Calculated properties

formula, system, method, remark, result
SiH4 adsorbed on Mo(321) precovered with 7.2 Cl per nm², 1.11 nm² cell, r2SCAN+rVV10//rev-vdW-DF2, the same calculation in rev-vdW-DF2 missed its lab check on clean surfaces; an adsorbed state may be short-lived; it may split as it lands, adsorption energy E_ads (negative = bound) -1.12 eV
Si3H8 on EtCp-precovered (1.9 nm⁻²) Ni/Si-terminated NiSi(111), surface cell area 1.54 nm², r2SCAN+rVV10//rev-vdW-DF2, the same calculation in rev-vdW-DF2 missed its lab check on clean surfaces, adsorption energy E_ads (negative = bound) -0.79 eV
"SiH2I2 on δ-Ni2Si(100) in the b < a < c setting, Ni-terminated, precovered with CO (5.7 nm⁻²)", surface cell area 1.05 nm², optB88-vdW//rev-vdW-DF2, "the same calculation in rev-vdW-DF2 missed its lab check on clean surfaces; the layer rearranges into a higher form than its reference, and a lower one may exist; it may split as it lands", adsorption energy E_ads (negative = bound) -1.67 eV
PH3 adsorbed on low-quartz SiO2(10-10) with 7.6 vicinal silanols per nm², associative (non-dissociative) adsorption at 0.76 nm⁻², RPBE-D3//r2SCAN+rVV10, the same calculation in r2SCAN+rVV10 missed its lab check, adsorption energy (negative if bound) -0.27 eV
AlH3(N(CH3)3) adsorbed on Al-terminated θ-CuAl2(001) precovered with 1.1 hfac per nm², "1.83 nm² cell, hfac: hexafluoroacetylacetonate", r2SCAN+rVV10//rev-vdW-DF2, the same calculation in rev-vdW-DF2 missed its lab check on clean surfaces, adsorption energy E_ads (negative = bound) -2.19 eV
HBr on Al/Sc-terminated Al3Sc(111) in the presence of preadsorbed bromine (8.6 × 10¹⁴ atoms/cm²), surface cell area 1.16 nm², rev-vdW-DF2, this method missed its lab check on clean surfaces, adsorption energy E_ads (negative = bound) -0.21 eV
adsorbed H2 on Al-terminated Ni2Al3(10-11), -, r2SCAN+rVV10//rev-vdW-DF2, the same calculation in rev-vdW-DF2 missed its lab check, adsorption energy E_ads (negative = bound) -0.05 eV
CH3 adsorbed on the CH3O-precovered Al-terminated Al3Ta(110) surface (8.6 CH3O/nm²), surface cell area 1.4 nm², RPBE//rev-vdW-DF2, "the same calculation in rev-vdW-DF2 missed its lab check on clean surfaces; the surface itself rearranges; the layer rearranges into a higher form than its reference, and a lower one may exist; the layer has a lower arrangement that the search missed", adsorption energy E_ads (negative = bound) -0.96 eV; change in adsorption energy relative to the clean surface (positive = weaker binding) 0.84 eV
"acetic acid adsorbed on bare tetragonal SrTiO3(001), SrO-ended", associative (non-dissociative) adsorption at 0.83 nm⁻², r2SCAN+rVV10, "the real surface's reconstruction is left out; at best metastable, as a reacted form is lower in r2SCAN+rVV10", adsorption energy (negative if bound) -1.91 eV
Si3H8 adsorbed on Si-terminated IrSi(011) (axes b < a < c) precovered with 4.4 PF3 per nm², surface cell area 1.57 nm², r2SCAN+rVV10//rev-vdW-DF2, the same calculation in rev-vdW-DF2 missed its lab check on clean surfaces, adsorption energy E_ads (negative = bound) -0.42 eV
HCHO(ads) on PF3-precovered Rh(111) with a PF3 areal density of 3.0 × 10^14 cm⁻², surface cell area 1.01 nm², RPBE//rev-vdW-DF2, the same calculation in rev-vdW-DF2 missed its lab check on clean surfaces, adsorption energy E_ads (negative = bound) -0.28 eV; change in adsorption energy relative to the clean surface (positive = weaker binding) 0.06 eV
N2H4 adsorbed on Ru(10-15) precovered with 0.6 cymene per nm², "1.69 nm² cell, cymene: p-cymene", rev-vdW-DF2, this method missed its lab check on clean surfaces; the search may have missed a lower arrangement of the layer, adsorption energy E_ads (negative = bound) -1.92 eV
"MeOH adsorbed on Si(111), with one OH on each top Si atom", associative (non-dissociative) adsorption at 0.87 nm⁻², r2SCAN+rVV10, not checked against measurements; an idealized termination, adsorption energy (negative if bound) -0.80 eV
bromine adatom on Si-terminated TaSi2(10-12) bearing 15.7 preadsorbed Si atoms per square nanometre, surface cell area 1.53 nm², optB88-vdW//rev-vdW-DF2, the same calculation in rev-vdW-DF2 missed its lab check on clean surfaces; the surface itself rearranges; the layer rearranges into a lower form than its reference; the layer has a lower arrangement that the search missed; the layer is metastable, adsorption energy E_ads (negative = bound) -3.24 eV
"PH3 adsorbed on GaAs(100)-(2×2), ending in As-S pairs", "coverage 0.78 per nm², intact", ωB97M-V//r2SCAN+rVV10, not checked against measurements; a bond of the surface opens, adsorption energy (negative if bound) -0.39 eV
"SiHBr3 on ZrSi2(021) (axes c < a < b), Si termination", -, r2SCAN+rVV10//rev-vdW-DF2, the same calculation in rev-vdW-DF2 missed its lab check, "adsorption energy E_ads (negative = bound) -0.49 eV; E_form (ref. HBr(g), SiH4(g), H2(g)) -2.89 eV"